Simulation summary

Within r²SCAN, the (11-20) facet of hexagonal hafnium molybdenum nitride HfMoN2 (space group P-6m2, No. 187) (film thickness 8.9 Å) is found to have a workfunction of 3.94 eV. Within LDA, the (100) surface of TiNbSi4 (space group Pmma) (3.6 Å film) is found to have a workfunction of 4.40 eV. Within LDA, the (110) facet of orthorhombic W2Mo intermetallic (space group Cmme, No. 67) (film thickness 5.1 Å) is found to have a workfunction of 4.54 eV. Within BLYP, the (110) facet of monoclinic ordered TiSi0.5Ge0.5 (space group P2/m, No. 10) (film thickness 9.1 Å) is found to have a workfunction of 4.16 eV. Within revPBE, the (11-20) facet of trigonal IrCuAl3 intermetallic (space group P3m1, No. 156) (film thickness 6.3 Å) is found to have a workfunction of 4.43 eV. The (110) facet of B2 RuZr (film thickness 13.7 Å) was studied in LDA, where its workfunction equals 4.40 eV. Within PBE+D3(BJ), the (10-10) facet of NiAs-type CuSn (space group P6_3/mmc, No. 194) (film thickness 10.6 Å) is found to have a workfunction of 4.32 eV. The (001) surface of Pd2SiGe (space group P21) (5.4 Å film) was studied in GGA-PBE (remark: doubtful), where its workfunction equals 4.39 eV. The (110) facet of cubic CaHfIrZn intermetallic (space group F-43m, No. 216) (film thickness 4.7 Å) was studied in GGA-PBE, where its workfunction equals 2.12 eV. Within GGA-PBEsol, the (111) facet of cubic palladium diantimonide (PdSb2) (space group Pa-3, No. 205) (film thickness 3.7 Å) (remark: doubtful) is found to have a workfunction of 4.36 eV. Within GGA-PBE, the (110) facet of tetragonal manganese nickel oxide MnNiO2 (space group P4/mmm, No. 123) (film thickness 6.5 Å) (remark: not the ground state) is found to have a workfunction of 3.68 eV. Within GGA-PBEsol, the (0001) facet of hcp copper (space group P6_3/mmc, No. 194) (film thickness 12.3 Å) is found to have a workfunction of 4.96 eV. Experimentally, Cu (Fm-3m) has a work function of 4.65 eV (clean metal electrode). Within GGA-PBE, the (10-10) surface of HfZrC2 (space group R-3m) (5.7 Å film) is found to have a workfunction of 3.90 eV. Within r²SCAN, the (110) facet of tetragonal MnAu4 intermetallic (space group I4/m, No. 87) (film thickness 4.6 Å) is found to have a workfunction of 4.97 eV. The (001) surface of Ta2TiC3 (space group Immm) (9.3 Å film) was studied in GGA-PBEsol, where its workfunction equals 4.15 eV. Within RPBE, the (110) facet of cubic chromium (Cr) (space group Im-3m, No. 229) (film thickness 22.1 Å) (remark: doubtful) is found to have a workfunction of 4.40 eV. Experimentally, Cr (Im-3m) has a work function of 4.5 eV (approximate).